When the 193Ir Mössbauer spectrum of Ta2Mn3Ir in R-3m is calculated with r2SCAN, the quadrupole splitting (Ir) is -1.08 mm/s, the field gradient Vzz (Ir) is -7.01 ×10²¹ V/m² and the field gradient's asymmetry (Ir) is 0.11.
We ran r2SCAN on the 193Ir Mössbauer parameters of VCrCoIr in Pmmm, #47 and found that its quadrupole splitting (Ir) is -1.44 mm/s, its field gradient Vzz (Ir) is -9.14 ×10²¹ V/m² and its field gradient's asymmetry (Ir) is 0.38.
When the 193Ir Mössbauer spectrum of WNi2Ir in Pmmn is calculated with r2SCAN, the quadrupole splitting (Ir) is 1.71 mm/s, the field gradient Vzz (Ir) is 10.6 ×10²¹ V/m² and the field gradient's asymmetry (Ir) is 0.54.
When the 193Ir Mössbauer parameters of HfNi2Ir in P4/mmm, #123 is calculated with r2SCAN, the quadrupole splitting (Ir) is -1.99 mm/s, the field gradient Vzz (Ir) is -12.9 ×10²¹ V/m² and the field gradient's asymmetry (Ir) is 0.00.
We ran r2SCAN on the 197Au Mössbauer parameters of Ti6PtAu in Pm-3, #200 and found that its quadrupole splitting (Au) is 0.02 mm/s, its field gradient Vzz (Au) is 0.145 ×10²¹ V/m² and its field gradient's asymmetry (Au) is 0.00.
When the 197Au Mössbauer parameters of TmAu4 in I4/m, #87 is calculated with r2SCAN, the quadrupole splitting (Au) is -0.91 mm/s, the field gradient Vzz (Au) is -8.08 ×10²¹ V/m² and the field gradient's asymmetry (Au) is 0.65.
When the 193Ir Mössbauer spectrum of Cs3IrCl7 in P4/mbm is calculated with r2SCAN+rVV10, the quadrupole splitting (Ir) is -6.27 mm/s, the field gradient Vzz (Ir) is -40.7 ×10²¹ V/m² and the field gradient's asymmetry (Ir) is 0.00.
We ran r2SCAN on the 197Au Mössbauer spectrum of Pd4AuS in C2/c and found that its quadrupole splitting (Au) is 0.31 mm/s, its field gradient Vzz (Au) is 2.93 ×10²¹ V/m² and its field gradient's asymmetry (Au) is 0.05.